Computed values

Compound, Space group, System, Theory, Remark, Result
TiTa₄C₅, Immm, -, OFR2, -, average DOS within approximately ±0.2 eV of the Fermi level 0.300 states/eV per atom
Al₄PtIr₃, P4/mmm, -, DFT-LDA, -, average DOS within approximately ±0.2 eV of the Fermi level 0.195 states/eV per atom
W₄Ti, I4/m, -, mBEEF, -, average DOS within approximately ±0.2 eV of the Fermi level 0.564 states/eV per atom
ordered Hf₀.₅Zr₀.₅B₂, P6/mmm, -, HISS+SOC, -, average DOS within approximately ±0.2 eV of the Fermi level 0.091 states/eV per atom
(1 1 0) Ni₂Co₃Si₅ surface, P4/mmm, 5.9 Å slab, r2SCAN meta-GGA, -, average DOS within approximately ±0.2 eV of the Fermi level 0.432 states/eV per atom
(0 1 0) Au₉Ti surface, C2/m, 6.0 Å slab, GGA-PBEsol, -, average DOS within approximately ±0.2 eV of the Fermi level 0.546 states/eV per atom
Ag7Cu3, P4mm, "(110) surface, 4.0 Å film", r2SCAN meta-GGA, -, average DOS within approximately ±0.2 eV of the Fermi level 0.313 states/eV per atom
FeCo6Ga5, Cmmm, "(010) surface, 12.1 Å film", r2SCAN meta-GGA, -, average DOS within approximately ±0.2 eV of the Fermi level 0.495 states/eV per atom; electron spin polarization in an energy window around EF 3.73 %; maximum spin magnetic moment on a single atom 2.943 μB
MoNiB2, P21/m, "(010) surface, 7.6 Å film", HSE06 hybrid DFT, -, average DOS within approximately ±0.2 eV of the Fermi level 0.270 states/eV per atom
(0 1 0) PdMn₂Sc₃Ge₃ surface, Amm2, 16.9 Å slab, HSE03, not the ground state, average DOS within approximately ±0.2 eV of the Fermi level 0.373 states/eV per atom; electron spin polarization in an energy window around EF 13.52 %; maximum spin magnetic moment on a single atom 4.123 μB
(1 1 0) Zn₃Zr₂ surface, Fdd2, 7.7 Å slab, HSE06 hybrid DFT, -, average DOS within approximately ±0.2 eV of the Fermi level 0.659 states/eV per atom
AuRa₂O₃, -, "(001) surface slab, with a thickness of about 13 Å, orientation given in the ordered crystal's own axes", TM, -, average DOS within approximately ±0.2 eV of the Fermi level 0.087 states/eV per atom
Ti2Pt2Pd, P4/mbm, -, GGA-PBEsol, -, average DOS within approximately ±0.2 eV of the Fermi level 0.690 states/eV per atom
(101̄1) Rh₄Ir surface, R3̄m, 6.9 Å slab, GGA-PBEsol, -, average DOS within approximately ±0.2 eV of the Fermi level 1.588 states/eV per atom
CaBa₅, -, "(101̄0) surface slab, t_film ≈ 13 Å, surface ∥ parent {11-20}_hex, La replacing the outermost Ba", SOGGA, -, average DOS within approximately ±0.2 eV of the Fermi level 1.884 states/eV per atom
CuSrBaGe, -, "(112̄0) surface slab, film thickness ~9 Å, plane indexed on the ordered lattice, Ca replacing the outermost Ba atoms", optB88-vdW, -, average DOS within approximately ±0.2 eV of the Fermi level 0.690 states/eV per atom
(1 1 0) RuW₂Ta₃ surface, P4/mmm, 6.8 Å slab, HSE06 hybrid DFT, -, average DOS within approximately ±0.2 eV of the Fermi level 0.694 states/eV per atom
(101̄0) SnPd surface, P6₃/mmc, 7.1 Å slab, HISS, -, average DOS within approximately ±0.2 eV of the Fermi level 0.375 states/eV per atom
Zn₂PdZr₂, P4/mbm, -, OFR2, -, average DOS within approximately ±0.2 eV of the Fermi level 0.732 states/eV per atom
(0 1 0) MnCoS₃ surface, P2₁/m, 9.8 Å slab, GGA-PBEsol, doubtful, average DOS within approximately ±0.2 eV of the Fermi level 0.597 states/eV per atom; electron spin polarization in an energy window around EF -7.91 %; maximum spin magnetic moment on a single atom 2.066 μB
(1 0 0) SnPd₂P surface, Pnma, 13.8 Å slab, r²SCAN+SOC, -, average DOS within approximately ±0.2 eV of the Fermi level 0.386 states/eV per atom
Sn₂AgNi₃Sb, Cm, -, DFT-LDA, -, average DOS within approximately ±0.2 eV of the Fermi level 0.487 states/eV per atom
Ga₄CuAg, P4/mmm, -, GGA-PBEsol, -, average DOS within approximately ±0.2 eV of the Fermi level 0.297 states/eV per atom
Mo4C3, R3m, "(11-20) surface, 4.5 Å film", DFT-LDA, -, average DOS within approximately ±0.2 eV of the Fermi level 0.593 states/eV per atom
Nb3Te2, I4/mmm, "sheet, 1 layer", DFT-LDA, -, average DOS within approximately ±0.2 eV of the Fermi level 0.480 states/eV per atom
Pd₂ScMg₂, P3̄m1, -, BLYP, -, average DOS within approximately ±0.2 eV of the Fermi level 0.559 states/eV per atom
Mn₅Nb₄Zr, P4/mmm, -, HSE12s, -, average DOS within approximately ±0.2 eV of the Fermi level 0.245 states/eV per atom
(112̄0) Ti₂N surface, P3̄1m, 10.2 Å slab, HSE06 hybrid DFT, -, average DOS within approximately ±0.2 eV of the Fermi level 0.528 states/eV per atom
(1 1 0) Pd₃Pt₅ surface, P4/mmm, 5.9 Å slab, r²SCAN+rVV10, doubtful, average DOS within approximately ±0.2 eV of the Fermi level 1.807 states/eV per atom
(1 0 1) Ti₄SiBi₂ surface, I4/mcm, 11.1 Å slab, r²SCAN+SOC, -, average DOS within approximately ±0.2 eV of the Fermi level 0.956 states/eV per atom
(1 1 0) AgPd₂Sb surface, Fm3̄m, 9.1 Å slab, r²SCAN+SOC, doubtful, average DOS within approximately ±0.2 eV of the Fermi level 0.461 states/eV per atom
Cu2Zn3, Fdd2, -, GGA-PBEsol, -, average DOS within approximately ±0.2 eV of the Fermi level 0.228 states/eV per atom